Calculated properties

formula, symmetry, functional, result
Ge3(PO4)F3, R3, r2SCAN, effective mass of electrons in the (001) plane 0.95 m_0; electron effective mass along c 1.8 m_0
KScCl2F2, P4/mmm, r2SCAN, effective mass of electrons in the (001) plane 1.7 m_0; electron effective mass along c 20 m_0
C10H12Co2N2O10, P21/c, r²SCAN+rVV10, electron effective mass along c 9.9 m_0; effective mass of electrons normal to the (100) plane 44 m_0; electron effective mass along [010] 47 m_0
Sr2RaP2, P-3m1, r²SCAN+rVV10, effective mass of electrons in the (001) plane 0.80 m_0; electron effective mass along c 0.63 m_0
ScZn2BiO6, R3, r2SCAN, effective mass of electrons in the (001) plane 0.37 m_0; electron effective mass along c 0.42 m_0
HgKI, P4/nmm, r²SCAN+rVV10, effective mass of electrons in the (001) plane 0.28 m_0; electron effective mass along c 1.0 m_0
Zn2(BO3)(OH)·H2O, P1, r²SCAN+rVV10, electron m* at 9° relative to the a axis 0.48 m_0; electron effective mass at 10° from [01−1] 0.50 m_0; electron effective mass at 20° from [011] 0.51 m_0
InSiS3, P-31m, r²SCAN+rVV10, effective mass of electrons in the (001) plane 0.23 m_0; electron effective mass along c 0.25 m_0
bismuth oxide, Pm, r2SCAN, electron effective mass along [010] 0.72 m_0; electron effective mass at 8° from [101] 1.1 m_0; electron effective mass at 23° from [10−1] 3.0 m_0
CrN3H9Br3, P-1, r²SCAN+U+rVV10, electron effective mass at 14° from [1−10] 3.0 m_0; electron effective mass at 6° from [10−1] 8.9 m_0
C14H14BrFO, P1, r²SCAN+rVV10, me* at 19° from the (010) plane normal 3.9 m_0; effective electron mass at 18° to the c direction 10 m_0; me* (17° from a*) 42 m_0
C14H21NO3Si, P-1, r²SCAN+rVV10, electron effective mass at 2° from [110] 4.2 m_0; electron effective mass at 10° from [1−10] 34 m_0
AuCuCs2H6, I4/mmm, r2SCAN, effective mass of electrons in the (001) plane 0.57 m_0; electron effective mass along c 0.55 m_0
ordered Cs0.5Rb0.5Cl3, P2/m, r²SCAN+rVV10, electron effective mass at 19° from [101] 0.65 m_0; electron effective mass at 6° from [10−1] 17 m_0; electron effective mass along [010] 17 m_0
triple perovskite Ta2NiSr3O9, -, r²SCAN+U, effective mass of electrons in the (001) plane 0.87 m_0; electron effective mass along c 1.7 m_0
Cs2LiCr(CN)6, P21/c, r2SCAN, electron effective mass along [010] 3.0 m_0; me* along a 3.6 m_0
UBr2F2, C2/m, r²SCAN+rVV10, electron effective mass at 7° from [10−1] 10 m_0; electron effective mass along [010] 17 m_0; electron effective mass at 15° from [101] 24 m_0
C26H42N4, P-1, r²SCAN+rVV10, electron m* at 9° relative to the a axis 4.2 m_0; conduction-band effective mass at 4° to the b direction 8.0 m_0
VSc2MgO6, P1, r²SCAN+U, electron m* at 11° relative to the a axis 7.9 m_0; electron effective mass at 18° from [01−1] 11 m_0; me* at 19° from the (010) plane normal 26 m_0
NpAc2Cs3Se6, C2/m, r²SCAN+rVV10, electron m* at 5° relative to the a axis 0.50 m_0; electron effective mass along [010] 0.52 m_0; effective electron mass at 5° to the ab-plane normal 0.61 m_0
LiNaGeF6, P312, r2SCAN, effective mass of electrons in the (001) plane 0.71 m_0; electron effective mass along c 0.72 m_0
NiMgPbF6, P-31c, r²SCAN+U, effective mass of electrons in the (001) plane 7.7 m_0; electron effective mass along c 18 m_0
Nb2YO5N, P1, r2SCAN, me* (4° from a*) 5.1 m_0; conduction-band effective mass at 9° to the b direction 22 m_0; effective electron mass at 9° to the ab-plane normal 47 m_0
ZrSnO4, Cmmm, r2SCAN, electron effective mass along c 0.37 m_0; me* along a 0.40 m_0; electron effective mass along [010] 0.49 m_0
platinum(IV) sulfate, C2/m, r²SCAN+rVV10, effective electron mass at 4° to the c direction 1.6 m_0; me* (4° from a*) 3.1 m_0; electron effective mass along [010] 7.8 m_0
Cs3GeAsSe5, P21/c, r²SCAN+rVV10, electron effective mass along [010] 1.3 m_0; effective electron mass at 6° to the ab-plane normal 1.7 m_0; electron m* at 6° relative to the a axis 2.0 m_0
cesium tetrabromomercurate, P2_1/c, r²SCAN+rVV10, me* (13° from a*) 0.61 m_0; electron effective mass along [010] 0.62 m_0; effective electron mass at 13° to the c direction 0.72 m_0
RuGd7I12, R-3, r²SCAN+rVV10, effective mass of electrons in the (001) plane 32 m_0; electron effective mass along c 26 m_0
CsRbTiTe3, C2/m, r²SCAN+rVV10, electron effective mass along [010] 1.1 m_0; effective electron mass at 15° to the ab-plane normal 47 m_0
TaYON2, P1, r2SCAN, electron effective mass at 16° from [1−11] 0.50 m_0; electron effective mass at 16° from [011] 0.58 m_0; me* (24° from a*) 0.89 m_0
NpCu2K2S4, C2/m, r2SCAN, me* along a 2.5 m_0; electron effective mass along [010] 3.5 m_0; me* (⊥ ab) 19 m_0
ordered LaI1.5Cl1.5, P-6, r²SCAN+rVV10, effective mass of electrons in the (001) plane 4.5 m_0; electron effective mass along c 7.5 m_0